Simulation summary

Task: estimate the r2SCAN result for Au2Si3Bi (space group Cmcm) (no spin).
Answer: V/N 22 Å3/atom

Task: estimate the HSE06 result for rhombohedral Ac1 La1 Mn1 Nd1 O3 P1 Te1 (space group R-3m) (remark: 4f levels left out).
Answer: calculated band gap 1.5 eV

Task: estimate the r2SCAN result for hexagonal Co3 Pt1 Rh2 (space group P6322).
Answer: total magnetic moment per atom 1.3 μ_B/atom

Q: What does r2SCAN give for the (01-15) surface of rhombohedral In2 Mg1 Sb2 Sn2 (space group R-3m)?
A: The work function is 4.5 eV.

Task: estimate the r2SCAN+U result for monoclinic Cu6 Mg1 Na10 O12 (space group Cm) (remark: the magnetic order is undecided).
Answer: total magnetic moment per atom 0.2 μ_B/atom

Task: estimate the r2SCAN result for Li2Zn3P2H2 (space group P21).
Answer: ΔHf -0.4 eV atom⁻¹

Experiment gives ZnS (F-43m) a formation enthalpy of -206.9 kJ/mol (sphalerite, 298.15 K) and a cohesive energy of 609 kJ/mol (zinc blende).
Task: estimate the the RPA on formation and cohesion (on r2SCAN's orbitals) result for cubic ZnS.
Answer: energy of formation from the elements within the RPA -1.03 eV atom⁻¹ and RPA cohesive energy 2.95 eV atom⁻¹

Task: estimate the r2SCAN result for rhombohedral Be1 Si1 Th2 (space group R3m).
Answer: crystallographic density Dx 8.64 g/cm^3, formation energy ΔEcp relative to the most competing phases 135 meV/atom, cohesive energy Ec 5.47 eV atom⁻¹ and D(EF) 0.54 per eV per atom

Task: estimate the r2SCAN result for triclinic O13 Pa2 Sn4 Ti2 (space group P1).
Answer: crystallographic density Dx 6.30 g/cm^3, formation energy ΔEcp relative to the most competing phases 86 meV/atom and cohesive energy Ec 6.11 eV atom⁻¹

Q: What does r2SCAN give for tetragonal N9 Ta1 Zr8 (space group I4/mmm)?
A: The bulk modulus B is 271 GPa.

Task: estimate the r2SCAN+U result for FrFe2Cl7 (space group Pnma).
Answer: crystallographic density Dx 3.32 g/cm^3 and formation energy ΔEcp relative to the most competing phases 32 meV/atom

Task: estimate the r2SCAN+rVV10 result for triclinic F2 Nb1 Se1 (space group P-1).
Answer: formation energy ΔEcp relative to the most competing phases 38 meV/atom and D(EF) 0.18 per eV per atom

Q: What does HSEsol give for orthorhombic Cs2 Pd3 Se4 (space group Fmmm)?
A: The total magnetic moment per atom is 0.0 μ_B/atom.

Q: What does r2SCAN+U+rVV10 give for the (011) surface of orthorhombic Br3 Cl3 Fe1 W1 (space group Pmma)?
A: The surface energy is 0.1 J/m².

Q: What does r2SCANh give for Cu4Fe2O5 (space group Pc)?
A: The calculated smallest valence-to-conduction band separation at the same k-point is 0.90 eV, the crystallographic density Dx is 4.86 g/cm^3 and the formation energy ΔEcp relative to the most competing phases is 96 meV/atom.

Task: estimate the r2SCAN result for the (21-1) surface of monoclinic Pb1 Sn2 (space group C2/m).
Answer: surface energy 0.5 J/m²

Q: What does r2SCAN give for triclinic Al1 Cu2 In1 S2 Se2 (space group P1)?
A: The total magnetic moment per atom is 0.0 μ_B/atom.

Q: What does r2SCAN+U give for monoclinic Ca1 Ni1 O2 (space group C2/c)?
A: The max. atomic moment is 1.69 μ_B, the spontaneous magnetization is 0.00 T and the ferromagnetic stabilization energy relative to the lowest competing magnetic order is -7 meV per magnetic atom.

In the lab, DyCrO3 (Pnma) shows an ordered moment of 9.6 μB (orthorhombic perovskite, for Dy, neutron diffraction).
Q: What does r2SCAN+U give for DyCrO3 (space group Pnma) (remark: 4f moments left out)?
A: The max. atomic moment is 2.37 μ_B, the spontaneous magnetization is 0.00 T and the ferromagnetic stabilization energy relative to the lowest competing magnetic order is -25 meV per magnetic atom.

Q: What does r2SCAN+rVV10 give for CaAlC2 (space group P-31m) (remark: the magnetic order is undecided)?
A: The max. atomic moment is 0.07 μ_B, the spontaneous magnetization is 0.04 T and the abs(P(EF)) is 36 %.

Task: estimate the HSE06 result for half-Heusler LiMgP (space group F-43m).
Answer: calculated smallest valence-to-conduction band separation at the same k-point 3.29 eV

Task: estimate the PBEsol result for the (221) surface of cubic Re1 Tc3 (space group Pm-3n).
Answer: surface energy 3.2 J/m²

Task: estimate the r2SCAN+rVV10 result for RuTeS (space group Pnma).
Answer: V/N 20 Å3/atom

Task: estimate the r2SCAN+rVV10 result for monoclinic Sb1 Sc1 Se2 (space group C2/m).
Answer: crystallographic density Dx 5.04 g/cm^3, formation energy ΔEcp relative to the most competing phases 50 meV/atom, cohesive energy Ec 4.35 eV atom⁻¹ and D(EF) 0.04 per eV per atom